DFT results

| Crystal | System | Theory | Remark | 0 K thermochemical threshold energy [eV] |
|---|---|---|---|---|
| Br⁻ production by DEA to gas-phase B2Br4 with BBr2BBr as the neutral fragment | parent molecule: diboron tetrabromide | CCSD(T)//ωB97X-D3(BJ) | not checked against measurements | 0.65 |
| gas-phase dissociative electron attachment e⁻ + SnHEt → SnH⁻ + C2H5 | - | ωB97M-V//ωB97X-D3(BJ) | not checked against measurements | 1.02 |
| dissociative electron attachment to gas-phase FeH2(CO) producing FeH2⁻ and CO | - | PBE0-D3(BJ)//ωB97X-D3(BJ) | not checked against measurements; a ground state's spin is unsure | -0.44 |
| dissociative electron attachment to gas-phase ZrCl2(OH) producing ZrCl2⁻ and OH | - | PBE0-D3(BJ)//ωB97X-D3(BJ) | not checked against measurements | 4.28 |
| the gas-phase dissociative ionization e⁻ + c-C3H6 → C3H5⁺ (SMILES [CH]1CC1) (rearranged) + H + 2 e⁻ | parent molecule: cyclopropane | r2SCAN-D4//ωB97X-D3(BJ) | - | 11.43 |
| gas-phase ion-pair formation e⁻ + Mo(cod)(CO)3 → Mo(CO)3⁻ + cod⁺ + e⁻ | cod: 1,5-cyclooctadiene | PBE0-D3(BJ)//ωB97X-D3(BJ) | not checked against measurements | 9.41 |
| gas-phase dissociative ionization e⁻ + TaF5(thf) → TaF4(thf) + F⁺ + 2 e⁻ | thf: tetrahydrofuran | r2SCAN-D4//ωB97X-D3(BJ) | not checked against measurements | 23.98 |
| dissociative electron attachment to gas-phase BCl2(NCO) forming NCO⁻ and BCl2 | - | r2SCAN-D4//ωB97X-D3(BJ) | not checked against measurements | 2.10 |
| the gas-phase dissociative ionization e⁻ + TaO(OH) → TaO⁺ + OH + 2 e⁻ | - | ωB97M-V//ωB97X-D3(BJ) | not checked against measurements; spin-contaminated | 13.07 |
| gas-phase dissociative ionization e⁻ + BCl2(OPh) → BCl2 + OPh⁺ + 2 e⁻ | - | B2GP-PLYP-D3(BJ)//ωB97X-D3(BJ) | not checked against measurements | 13.48 |
| the gas-phase dissociative electron attachment e⁻ + VOCl3 → VOCl2 + Cl⁻ | - | CCSD(T)//ωB97X-D3(BJ) | not checked against measurements; some of this molecule's thresholds have a large triples correction | -0.05 |
| EI fragmentation Pd(CO)2 + e⁻ → [CO]⁺ + Pd(CO) + 2e⁻ (gas phase) | - | ωB97M-V//ωB97X-D3(BJ) | not checked against measurements | 15.47 |
| gas-phase dissociative electron attachment e⁻ + GaMe2(OMe) → GaMe2 + OCH3⁻ | - | ωB97M-V//ωB97X-D3(BJ) | not checked against measurements | 2.56 |
| the gas-phase dissociative ionization e⁻ + SnH3Et → SnH3⁺ + C2H5 + 2 e⁻ | - | CCSD(T)//ωB97X-D3(BJ) | not checked against measurements | 10.39 |
| dissociative electron attachment to gas-phase Rh(CO)3(NO) forming NO⁻ and Rh(CO)3 | - | PBE0-D3(BJ)//ωB97X-D3(BJ) | not checked against measurements; the double hybrid and the other functionals disagree | 1.25 |
| polar dissociation of an isolated C2F3I molecule by electron impact to isomerized CFICF⁺ and F⁻ | parent molecule: trifluoroiodoethylene | B2GP-PLYP-D3(BJ)//ωB97X-D3(BJ) | not checked against measurements | 10.90 |